Computed values

| Crystal | Space group | Case | Method | Remark | Result |
|---|---|---|---|---|---|
| C2 Si1 Ti1 | P3m1 | +2% biaxial strain in the (0001) plane, other dimensions held | GGA-PBEsol | - | effective mass of electrons 0.88 m0 |
| Bi1 O6 Sb1 Sr1 | P312 | - | GGA-PBE | - | mean atomic volume 15.8 Å3/atom |
| Bi2 O6 Pb1 Zr1 | Pmm2 | - | MACE-MPA-0 (machine-learned potential) | without LO-TO splitting | ω_max(Γ) 710 1/cm |
| F6 In1 Na3 | Fm-3m | - | r²SCAN | - | effective mass of electrons 0.58 m0 |